{"compound": "bare TiN(100)", "system": "reaction [C4H9S]* + Si2Cl6 → Cl* + [C4H9S]Si(SiCl3)Cl2 at a full inhibitor layer of butanethiol (bound by BuSH → C4H9S* + ½ H2; 5.6 per nm²), 1.78 nm² cell", "method": "rev-vdW-DF2//r2SCAN+rVV10", "remark": "not checked against measurements; the reference layer relaxed to a lower form; the top may be a constrained point on the way into the layer", "transition-state energy (relative to the separated reactants) [eV]": 3.26}
{"compound": "amorphous MoO3 with 4.1 OH/nm² (model of the native oxide on Mo)", "system": "reaction O-H* + MoO2Cl2 → O-MoO2Cl* + HCl at a full inhibitor layer of bis(dimethylamino)dimethylsilane (bound by SiMe2(NMe2)2 + H* → SiC4H12N* + C2H7N; 2.0 per nm²), less one molecule per cell,, 1.46 nm² cell", "method": "optB88-vdW//r2SCAN+rVV10", "remark": "not checked against measurements; one patch of a glass that a learned potential made", "transition-state energy (relative to the separated reactants) [eV]": -0.36, "activation barrier (from the adsorbed state) [eV]": 0.49, "shift of the transition-state energy by the inhibitor (inhibited less uninhibited surface, each at its best site) [eV]": -0.36, "reaction energy (from the separated reactants to the adsorbed products) [eV]": -0.78, "reaction energy (from the separated reactants to the separated products) [eV]": -0.46}
{"compound": "F/NH-terminated amorphous Si3N4 (4.3 F nm⁻², 4.3 NH nm⁻²)", "system": "reaction N-H* + Ru(PhEt)(Et-chd) → N-Ru(Et-chd)(PhEt·H)* (Ru(PhEt)(Et-chd) = (1-ethyl-1,4-cyclohexadiene)(ethylbenzene)ruthenium), 1.16 nm² cell", "method": "optB88-vdW//r2SCAN+rVV10", "remark": "r2SCAN+rVV10 missed its lab check on barriers; a higher saddle may lie on the way; a lower path may exist; its edge-sharing tetrahedra may be unusually reactive; one patch of a glass that a learned potential made; the slab has a lower form", "transition-state energy (relative to the separated reactants) [eV]": 1.01}
{"compound": "bare Cu(111)", "system": "reaction HfCl4 → HfCl3* + Cl* at a full inhibitor layer of isopropanol (bound by iPrOH → C3H7O* + ½ H2; 3.4 per nm²), 1.48 nm² cell", "method": "optB88-vdW//r2SCAN+rVV10", "remark": "not checked against measurements; includes a rearrangement of the surface; the inhibitors move aside, over an unknown barrier; the top may be a constrained point on the way into the layer", "transition-state energy (relative to the separated reactants) [eV]": -0.17, "shift of the transition-state energy by the inhibitor (inhibited less uninhibited surface, each at its best site) [eV]": 0.54}
{"compound": "amorphous HfO2 with 6.7 OH per nm²", "system": "reaction [C6H5N]H* + LaCp3 → [C6H5N]La(C5H5)2* + CpH (LaCp3 = tris(cyclopentadienyl)lanthanum) at a full inhibitor layer of aniline (bound by aniline + OH* → C6H6N* + H2O; 4.2 per nm²), less one molecule per cell,, 1.19 nm² cell", "method": "HSE06-D3(BJ)//r2SCAN+rVV10", "remark": "not checked against measurements; one patch of a glass that a learned potential made", "transition-state energy (relative to the separated reactants) [eV]": 0.91, "activation barrier (from the adsorbed state) [eV]": 2.06, "reaction energy (from the separated reactants to the adsorbed products) [eV]": 0.68, "reaction energy (from the separated reactants to the separated products) [eV]": 0.34}
{"compound": "bare W-terminated (0001) surface of WC", "system": "reaction HfCl4 → HfCl3* + Cl* at a full inhibitor layer of (dimethylamino)trimethylsilane (bound by SiMe3(NMe2) → SiC4H12N* + CH3*; 1.1 per nm²), 0.88 nm² cell", "method": "r2SCAN+rVV10", "remark": "not checked against measurements", "transition-state energy (relative to the separated reactants) [eV]": -1.76, "activation barrier (from the adsorbed state) [eV]": 0.10, "reaction energy (from the separated reactants to the adsorbed products) [eV]": -1.82}
{"compound": "clean Ir(111)", "system": "reaction HfCp(NMe2)3 → C11H22HfN3* + H* (by C-H scission; HfCp(NMe2)3 = (cyclopentadienyl)tris(dimethylamido)hafnium), 1.02 nm² cell", "method": "rev-vdW-DF2//r2SCAN+rVV10", "remark": "r2SCAN+rVV10 missed its lab check on barriers; crowded by its periodic images", "transition-state energy (relative to the separated reactants) [eV]": -2.16}
{"compound": "bare (100) face of TiC", "system": "reaction [C4H9S]* + Hf(NMe2)4 → NMe2* + [C4H9S]Hf(NMe2)3 (Hf(NMe2)4 = tetrakis(dimethylamido)hafnium) at a full inhibitor layer of butanethiol (bound by BuSH → C4H9S* + H*; 2.5 per nm²), less one molecule per cell,, 1.21 nm² cell", "method": "rev-vdW-DF2//r2SCAN+rVV10", "remark": "not checked against measurements; from a constrained structure, not a true saddle", "transition-state energy (relative to the separated reactants) [eV]": -0.29}